Computed values

With r2SCAN, we obtain for an O atom (bonded to 1 In, 2 Ga and 1 Zn; 2.94 Å from the defect) at interstitial H (charge +1; as a hydroxyl; nearest metals Ga at 2.4 Å, Ga at 2.4 Å, Zn at 2.4 Å, Ga at 2.8 Å and Zn at 3.1 Å) in amorphous In-Ga-Zn oxide (In:Ga:Zn = 1:4:1) (remark: such values missed their lab check; a learned potential made the glass; the sign means little, as η is near 1) a quadrupole coupling C_Q of ¹⁷O of -1.27 MHz and a field-gradient asymmetry η of 0.96.
Calculations on an O atom (bonded to 2 Ga; 2.33 Å from the defect) at an O vacancy with one H 2.5 Å away (charge -1; as H on metal; the missing O was bonded to 3 In; the metals nearest to the vacant site are In at 1.6 Å, In at 1.9 Å, In at 2.2 Å, Ga at 3.2 Å and In at 3.5 Å) in amorphous indium gallium oxide with an atomic In:Ga ratio of 1:1 with HSE06 on r2SCAN geometries (remark: such values missed their lab check; a learned potential made the glass; metals trap two of the electrons, and in HSE06 such forms are almost never as stable as charge +1) yield a quadrupole coupling C_Q of ¹⁷O of -6.35 MHz.
With HSE06 on r2SCAN geometries, we obtain for an O atom (bonded to 1 In, 1 Ga and 2 Zn at 1.87 to 2.19 Å) in a-InGaZnO (In:Ga:Zn = 2:3:1) (non-defective cell, melt-quench realization 3) (remark: such values missed their lab check; a learned potential made the glass) a quadrupole coupling C_Q of ¹⁷O of 2.59 MHz.
With r2SCAN, we obtain for an O atom (bonded to 3 Ga; 2.69 Å from the defect) at an O vacancy with one H 2.5 Å away (charge -1; as H on metal; the missing O was bonded to 1 Ga and 2 Zn; the metals nearest to the vacant site are Ga at 1.6 Å, Zn at 1.7 Å, Zn at 2.2 Å, Ga at 2.9 Å and Ga at 3.3 Å) in amorphous gallium zinc oxide with an atomic Ga:Zn ratio of 1:1 (remark: such values missed their lab check; a learned potential made the glass; metals trap two of the electrons) a quadrupole coupling C_Q of ¹⁷O of 4.71 MHz and a field-gradient asymmetry η of 0.85.